formula & symmetry & system & functional & remark & ¹⁷O quadrupolar coupling constant C$_{Q}$ [MHz] & atomic spin population (Voronoi partitioning) [electrons] \\
\hline
ordered Hf$_{0.5}$Zr$_{0.5}$O$_{2}$ & Pc & W–Si defect pair (WHf–SiHf), polar orthorhombic phase, Hf and Zr in alternate (001) planes, charge +1, spin 1/2, about C1 symmetry, nucleus: O with 1 W at 2.04 Å, 2 Zr at 2.17 to 2.26 Å and 1 Hf at 2.30 Å, 2.04 Å from the atom with the most spin & r²SCAN on HSE06 geometries & - & -1.87 & 0.043 \\
baddeleyite-type hafnium oxide & - & Sc–Lu defect pair (ScHf–LuHf), charge -1, spin 1/2, about C1 symmetry, nucleus: O with 2 Hf at 2.03 to 2.12 Å and 1 Sc at 2.06 Å, 2.73 Å from the atom with the most spin & r²SCAN on HSE06 geometries & this charge is never the stable one & -1.45 & 0.083 \\
hafnon (hafnium silicate) & - & vacancy–Si defect pair (VO–SiHf), charge -1, spin 1/2, about C1 symmetry, nucleus: O with 1 Si at 1.61 Å and 1 Hf at 2.02 Å, 2.54 Å from the atom with the most spin & r²SCAN on HSE06 geometries & - & -3.13 & 0.039 \\
bixbyite In2O3 & Ia-3 & vanadium (V, which isn't a vacancy) on In's site, charge +1, spin 1/2, on the In site with 6 O at a mean 2.19 Å, about C2 symmetry, nucleus: O with 1 V at 1.92 Å and 3 In at 2.26 to 2.31 Å, 1.92 Å from the atom with the most spin, mean of 2 alike & r²SCAN on HSE06 geometries & - & 2.34 & 0.012 \\